DFT results

1. NiAs-type beryllium selenide, at 2 GPa: GLLB-SC hole mass (harmonic mean over directions) 0.401 m_e